Ag₂Cu₃F₈(110) surface [C2/m, #12], 5.1 Å thick film
functional: PBEsol+U
magnetization M: 0.00 μ_B/atom